Calculated properties

[PBEsol] Th₂Cu(101) surface in I4/mcm, 4.4 Å film: specific surface energy = 1.41 J m⁻²
[PET-MAD-S 1.6+D3(BJ) (machine-learned potential)] Y₂Sc₂InN₅(100) surface in C2/m, 9.5 Å film: specific surface energy = 3.52 J m⁻²
[r2SCAN+D3(BJ)] Zn5S4Te in I-4m2, (100) surface, 3.9 Å film (remark: doubtful: it includes the strain energy of another functional's geometry): specific surface energy = 0.50 J m⁻²
[PBE] CsCl-type CoTi(110) surface, 6.3 Å film: specific surface energy = 1.84 J m⁻²